DFT results

Crystal	Symmetry	System	Theory	Remark	Result
wurtzite aluminium nitride	P63mc, no. 186	V_{Al}-C_{N}, net spin 0 μB at charge 0 and 1 μB at charge -1, in a metastable form at charge -1	r²SCAN	it has rearranged away from the named sites; one charge is never the lowest (negative U); the same atoms are lower as another defect; such barriers missed their lab check, and real ones can be far lower	classical e⁻ capture barrier (CCD curve crossing, q_initial = 0) 0.13 eV; activation barrier for capture of an electron at charge 0, Marcus model 0.09 eV; classical hole capture barrier at charge -1 from the configuration coordinate diagram 2.39 eV; Marcus barrier for hole capture in charge state -1 1.83 eV
monoclinic HfO2	P21/c	C on O's site next to a vacancy of O, on the O site with 4 Hf neighbours at a mean 2.20 Å and the O site with 3 Hf neighbours at a mean 2.08 Å, net spin 1 μB at charge +1 and 0 μB at charge 0	r²SCAN	one charge is never the lowest (negative U); such barriers missed their lab check, and real ones can be far lower	classical e⁻ capture barrier (CCD curve crossing, q_initial = +1) 1.01 eV; activation barrier for capture of an electron at charge +1, Marcus model 1.06 eV
bixbyite diindium trioxide	Ia-3, no. 206	V_{O}-Sn_{In}, on the In site with 6 O neighbours at a mean 2.19 Å, net spin 1 μB at charge +2 and 0 μB at charge +1	HSE06	one charge is never the lowest (negative U); the pair isn't bound at some charges; the host also self-traps holes; such barriers missed their lab check, and real ones can be far lower	classical hole capture barrier at charge +1 from the configuration coordinate diagram 0.39 eV
diamond cubic elemental silicon	-	S_{Si}-N_{Si}, net spin 0 μB at charge +1 and 1 μB at charge 0	r²SCAN	depends on the cell's size; such barriers missed their lab check, and real ones can be far lower	classical e⁻ capture barrier (CCD curve crossing, q_initial = +1) 0.06 eV; activation barrier for capture of an electron at charge +1, Marcus model 0.04 eV
sapphire (aluminum(III) oxide)	-	W_{Al}, net spin 1 μB at charge +2 and 2 μB at charge +1	r²SCAN	a lower state was found; from an extrapolated curve; such barriers missed their lab check, and real ones can be far lower	classical hole capture barrier at charge +1 from the configuration coordinate diagram 0.44 eV
4H-carborundum	-	Fe_{Si}, on the hexagonal site of Si, net spin 5 μB at charge -1 and 4 μB at charge -2	HSE06	such barriers missed their lab check, and real ones can be far lower	classical e⁻ capture barrier (CCD curve crossing, q_initial = -1) 0.00 eV; activation barrier for capture of an electron at charge -1, Marcus model 0.00 eV
anatase titanium(IV) oxide	-	Fe_{Ti}, net spin 4 μB at charge 0 and 5 μB at charge -1	HSE06	such barriers missed their lab check, and real ones can be far lower	classical e⁻ capture barrier (CCD curve crossing, q_initial = 0) 0.38 eV; activation barrier for capture of an electron at charge 0, Marcus model 0.43 eV
monoclinic gallium sesquioxide	-	O_{i}-H_{i}, net spin 1 μB at charge +2 and 0 μB at charge +1	HISS	the pair isn't bound at some charges; the host also self-traps holes; such barriers missed their lab check, and real ones can be far lower	classical hole capture barrier at charge +1 from the configuration coordinate diagram 0.01 eV; Marcus barrier for hole capture in charge state +1 0.02 eV
baddeleyite (zirconium(IV) oxide)	-	Pd_{Zr}, net spin 1 μB at charge -3 and 0 μB at charge -4	HSE06	it has rearranged away from the named sites; a lower electronic state was found; the carrier changes its orbital on the way; one vibration describes it poorly; the host also self-traps holes; from an extrapolated curve; such barriers missed their lab check, and real ones can be far lower	classical hole capture barrier at charge -4 from the configuration coordinate diagram 1.88 eV
wurtzite gallium mononitride	P63mc, no. 186	F_{N}-As_{N}, net spin 1 μB at charge +1 and 0 μB at charge 0	DD-r²SCAN	one charge is never the lowest (negative U); such barriers missed their lab check, and real ones can be far lower	classical e⁻ capture barrier (CCD curve crossing, q_initial = +1) 0.04 eV; activation barrier for capture of an electron at charge +1, Marcus model 0.05 eV; Marcus barrier for hole capture in charge state 0 0.32 eV
cubic zinc telluride	-	Cl_{Te}, net spin 1 μB at charge 0 and 0 μB at charge -1	DD-r²SCAN	one charge is never the lowest (negative U); one vibration describes it poorly; such barriers missed their lab check, and real ones can be far lower	classical e⁻ capture barrier (CCD curve crossing, q_initial = 0) 0.21 eV; classical hole capture barrier at charge -1 from the configuration coordinate diagram 1.32 eV
hexagonal La2O3	P-3m1	C on La's site, net spin 2 μB at charge +3 and 1 μB at charge +2	DD-r²SCAN	the same atoms are lower as another defect; the host also self-traps holes; such barriers missed their lab check, and real ones can be far lower	classical hole capture barrier at charge +2 from the configuration coordinate diagram 0.00 eV; Marcus barrier for hole capture in charge state +2 0.01 eV